Calculated properties

[r²SCAN+rVV10] clean anatase TiO₂(101) with adsorbed SF₄, coverage 0.86 per nm², reacted: split into SF3 (on O) and F (on Ti), 1 S-F bond opened: net Bader charge on the adsorbate's original atoms = -0.09 e, shift in the local vacuum level above the surface upon adsorption = 0.47 eV
[r²SCAN+rVV10] SiH₄/W₂N(001) (clean surface, tetragonal β-Mo₂N-type phase), coverage 0.68 per nm², reacted: split into SiH (on W) and 3 × H (on W), 3 Si-H bonds opened (remark: the surface is metastable, as it has a lower form): net Bader charge on the adsorbate's original atoms = -0.95 e, Φ(with adsorbate) − Φ(without adsorbate) = 0.25 eV
[r²SCAN+rVV10] SiH₂Cl₂ on the bare tantalum (110) surface, coverage 0.81 per nm², reacted: split into SiH (on Ta), H (on Ta) and 2 × Cl (on Ta), 1 Si-H and 2 Si-Cl bonds opened: net Bader charge on the adsorbate's original atoms = -2.78 e, Φ(with adsorbate) − Φ(without adsorbate) = -0.23 eV
[r²SCAN+rVV10] XeF₂ on the bare copper (111) surface, coverage 1.14 per nm², reacted: split into Xe (unbound) and 2 × F (on Cu), 2 Xe-F bonds opened: net Bader charge on the adsorbate's original atoms = -1.40 e, Φ(with adsorbate) − Φ(without adsorbate) = -0.05 eV